* grumiplucite (HgBi$_2$S$_4$) (C2/m), for T = 300 K: r2SCAN+rVV10 median phonon group velocity (heat-carrying modes, minimum-κ direction) 1.1 km/s, median phonon lifetime (heat-carrying modes, minimum-κ direction) 22 ps
* Bi2Ta3S6 (P63/mcm): r²SCAN enthalpy of formation -1.02 eV per atom